With r2SCAN, we obtain for Mo5 Ta1 Ti1 W1 (P4₂/mmc) a density of states within about 0.4 eV of the Fermi energy of 0.626 states/eV per atom and a mixing enthalpy with respect to P42/mmc TaW₂Mo₅ and P42/mmc TaTi₂Mo₅ of -35.31 meV per atom.
With LDA, we obtain for a (101̄1)-oriented surface of Cr6 Ge6 Sc1 (P6/mmm) (7.6 Å film) (remark: doubtful: it includes the strain energy of another functional's geometry) a specific surface energy of 2.27 J m-2.
With r²SCAN+D3(BJ)-ATM, we obtain for a neutral N vacancy (site 4 of 4) in Ba2 N3 Nb1 (C2/c) (24-atom cell, from the pure elements) (remark: doubtful: it includes the strain energy of another functional's geometry) a defect formation enthalpy ΔHf of 3.74 eV.
With vdW-DF-C09, we obtain for Ir on the Co site in Co4 Nb1 Ru1 (F4̄3m) (1 in 16) a density of states within about 0.4 eV of the Fermi energy of 1.463 states/eV per atom, a spin polarisation near the Fermi level of -34.52 %, a net spin magnetization integrated over the cell of 20.32 Bohr magnetons and a highest spin magnetic moment among all atomic sites of 1.276 Bohr magnetons.
Calculations on a (100)-oriented slab of Al2 Hf1 Ti2 (about 7 Å thick (on the ordered crystal's own axes), with Mg for the outermost Al) with MS1 yield a spin polarisation near the Fermi level of 8.03 % and a highest spin magnetic moment among all atomic sites of 0.938 Bohr magnetons.
Calculations on Ag1 Br3 Cl3 Cs2 Pb1 (Fmm2) with HSE06 yield a calculated VBM–CBM gap of 0.00 eV.
With LDA, we obtain for a neutral Y antisite on the In site in In3 Ni1 Si2 Y3 (P31m) (27-atom cell, from the pure elements) (remark: doubtful: it includes the strain energy of another functional's geometry) a defect formation enthalpy ΔHf of -0.16 eV.
Calculations on As on the Se site in Ag2 Cd1 S3 Se1 Si1 (Cm) (1 in 4) with HSE06 yield a calculated energy gap between occupied and unoccupied states of 0.900 eV, a net spin magnetization integrated over the cell of 1 Bohr magnetons and a highest spin magnetic moment among all atomic sites of 0.297 Bohr magnetons.